Computed values

Task: estimate the SCAN result for ScRhZnCd3 (space group R3m) (remark: doubtful: it includes the strain energy of another functional's geometry).
Answer: energy relative to the composition-weighted average of ScRhZn₄ and ScRhCd₄ in their F4̄3m forms 35.85 meV atom⁻¹